DFT results

1. Ga3InB2P6 (#156), neutral P-site vacancy (site 5 of 6), 36-atom cell: DFT-LDA (remark: doubtful) net spin moment of the cell 0.087 μB, largest spin moment on one atom 0.020 μB
2. GaB4N5 (#160), C on the N site (site 1 of 5), 6.67% C: GGA-PBEsol (remark: doubtful) net spin moment of the cell 0.120 μB, largest spin moment on one atom 0.029 μB
3. YAlO3 (#156), N on the O site (next to 1 Al), 16.7% N: GGA-PBE net spin moment of the cell 1 μB, largest spin moment on one atom 0.644 μB
4. AlMnO3 (#2), Sn on the Mn site, 1 in 6: PW91+U net spin moment of the cell 5 μB, largest spin moment on one atom 4.553 μB
5. scheelite-type SrMoO4 (I41/a), neutral Sr vacancy, 24-atom cell: optB88-vdW+U net spin moment of the cell 2 μB, largest spin moment on one atom 0.356 μB
6. strontium lanthanum aluminate (#107), Pb on the Al site, 1 in 5: r2SCAN meta-GGA net spin moment of the cell 1 μB, largest spin moment on one atom 0.271 μB
7. GaAlN2 (P3m1), C substituting for N (site 3 of 6), 1 in 24: HSEsol (remark: doubtful) net spin moment of the cell 1 μB
8. antifluorite sodium sulfide (#225), neutral Na-site vacancy, 48-atom cell: PBE+D3(BJ) (remark: doubtful: the moment doesn't fit the electron count, so bands are partly filled on this k-mesh) net spin moment of the cell 0.840 μB, largest spin moment on one atom 0.064 μB
9. BaPbTi2O6 (I4mm), N substituting for O (next to 2 Ti), 1 in 24: GGA-PBEsol net spin moment of the cell 1 μB, largest spin moment on one atom 0.506 μB
10. tantalum pentoxide (#65), N on the O site (site 1 of 3), 1 in 20: r2SCAN meta-GGA net spin moment of the cell 1 μB, largest spin moment on one atom 0.626 μB
11. TiHfPb2O6 (#107), Sb on the Pb site, 1 in 8: GGA-PBE (remark: doubtful: the moment doesn't fit the electron count, so bands are partly filled on this k-mesh) net spin moment of the cell 0.704 μB, largest spin moment on one atom 0.224 μB
12. Ti3HfO8 (#10), Cl on the O site (site 3 of 4), 12.5% Cl: GGA-PBE net spin moment of the cell 0.996 μB, largest spin moment on one atom 0.310 μB
13. zinc silicon nitride (#160), Cu on the Zn site, 1 in 7: PBE+D3(BJ) (remark: doubtful) net spin moment of the cell 0.999 μB, largest spin moment on one atom 0.320 μB
14. Zn4MgO5 (#160), neutral Zn-site vacancy (site 2 of 4), 30-atom cell: RPBE+D3 (remark: doubtful: the moment doesn't fit the electron count, so bands are partly filled on this k-mesh) net spin moment of the cell 1.751 μB, largest spin moment on one atom 0.224 μB
15. Zn3MgO4 (#156), In on the Zn site (site 2 of 3), 16.7% In: DFT-LDA (remark: doubtful) net spin moment of the cell 0.137 μB, largest spin moment on one atom 0.028 μB
16. WSSe (#187), N on the Se site, 1 in 8: GGA-PBEsol (remark: doubtful) net spin moment of the cell 0.111 μB, largest spin moment on one atom 0.025 μB
17. TiSnS4 (#164), In on the Ti site, 1 in 4: WC (remark: doubtful) net spin moment of the cell 0.000 μB, largest spin moment on one atom 0.000 μB
18. Ga2S2Te (#109), Pb on the Ga site, 1 in 12: r²SCAN+rVV10 net spin moment of the cell 1 μB, largest spin moment on one atom 0.205 μB
19. AgNaCl2 (#10), neutral Na-site vacancy (site 2 of 2), 24-atom cell: GGA-PBE net spin moment of the cell 0.994 μB, largest spin moment on one atom 0.106 μB
20. ScSbSTe2, Ge on the Sb site in a sheet, 14.3% Ge: GGA-PBE (remark: doubtful: the moment doesn't fit the electron count, so bands are partly filled on this k-mesh) net spin moment of the cell 0.598 μB, largest spin moment on one atom 0.024 μB
21. Ti2HfSiO8 (#6), F on the O site (site 8 of 8), 6.25% F: GGA-PBEsol net spin moment of the cell 0.988 μB, largest spin moment on one atom 0.301 μB
22. GaSe (P-6m2), Cd substituting for Ga (site 1 of 2), 1 in 16: PBE+D3(BJ) (remark: doubtful: the moment doesn't fit the electron count, so bands are partly filled on this k-mesh) net spin moment of the cell 0.549 μB, largest spin moment on one atom 0.039 μB
23. AgNaBr2 (R-3m), Se substituting for Br, 1 in 14: PW91 net spin moment of the cell 0.999 μB, largest spin moment on one atom 0.328 μB
24. potassium chloride (#221), Ba on the K site, 1 in 16: GGA-PBEsol net spin moment of the cell 0.926 μB, largest spin moment on one atom 0.459 μB
25. Ga4TeSe2S (P3m1), P substituting for Se (site 2 of 2), 12.5% P: revPBE+D3 (remark: doubtful) net spin moment of the cell 0.080 μB, largest spin moment on one atom 0.017 μB
26. TiSiC2 (Cm), P substituting for C (site 3 of 10), 1 in 20: r2SCAN meta-GGA net spin moment of the cell 1 μB, largest spin moment on one atom 0.111 μB
27. SrAu2O4 (I41/a), neutral Sr vacancy, 28-atom cell: optB88-vdW net spin moment of the cell 2 μB, largest spin moment on one atom 0.127 μB
28. Al2GaN3 (#156), neutral Al-site vacancy (site 2 of 2), 24-atom cell: GGA-PBEsol (remark: doubtful: the moment doesn't fit the electron count, so bands are partly filled on this k-mesh) net spin moment of the cell 1.292 μB, largest spin moment on one atom 0.304 μB
29. Al8As7Bi (#25), neutral Al-site vacancy (site 3 of 6), 32-atom cell: TPSS (remark: doubtful) net spin moment of the cell 0.208 μB, largest spin moment on one atom 0.030 μB
30. SrCu2O2 (Fddd), Cl substituting for O, 1 in 12: GGA-PBE (remark: doubtful: the moment doesn't fit the electron count, so bands are partly filled on this k-mesh) net spin moment of the cell 0.780 μB, largest spin moment on one atom 0.113 μB
31. carbon, N at a substitutional site in a sheet, 1 in 32: r²SCAN+D3(BJ) (remark: doubtful: the moment doesn't fit the electron count, so bands are partly filled on this k-mesh) net spin moment of the cell 0.556 μB, largest spin moment on one atom 0.072 μB
32. NbPO5 (P4/nmm), Ge substituting for P, 1 in 4: WC (remark: doubtful) net spin moment of the cell 0.001 μB, largest spin moment on one atom 0.000 μB